First-principles data

Task: estimate the r2SCAN meta-GGA result for Cu4 P2 Sc1 (P4$_{2}$/mnm, #136).
Answer: bulk modulus B 141 GPa